Formula	Space group	Functional	Atomic volume [Å3/atom]
Co<sub>3</sub>Fe<sub>5</sub>	Im-3m	DFT (r2SCAN)	11.4
As<sub>2</sub>BaS<sub>6</sub>Sr<sub>2</sub>	Cc	optB86b-vdW	25.6
Bi<sub>2</sub>Co<sub>3</sub>S<sub>2</sub>	I2<sub>1</sub>3	r2SCAN+rVV10	17.5
Hf<sub>2</sub>Mg<sub>2</sub>NaTa	P-6m2	DFT (r2SCAN)	22.7
La2LuMgSi2O9F	P1	DFT (r2SCAN)	13.2
HfTa2O7	Cm	DFT (r2SCAN)	14.1
AsSn<sub>2</sub>Te	P2/m	r2SCAN+rVV10	28.7
Be<sub>2</sub>CuInTe<sub>4</sub>	I-4	r2SCAN+rVV10	25.8
NaTaPd6	Pmmn	DFT (r2SCAN)	15.6
CoAlO3	R-3	r2SCAN+U	8.5
B<sub>7</sub>CdHgTi<sub>4</sub>Zn<sub>2</sub>	P-3m1	DFT (r2SCAN)	11.7
Cs<sub>2</sub>Cu<sub>3</sub>Se<sub>4</sub>	C2/m	DFT (r2SCAN)	26.7
Pd<sub>3</sub>Te	Cmcm	DFT (r2SCAN)	17.4
Sn3S4	P21	r2SCAN+rVV10	27.7
Bi<sub>2</sub>O<sub>16</sub>SiSr<sub>2</sub>W<sub>3</sub>	P-4	r2SCAN+rVV10	13.6
Cu<sub>2</sub>HfRb<sub>2</sub>Se<sub>4</sub>	P4<sub>2</sub>/mcm	DFT (r2SCAN)	26.9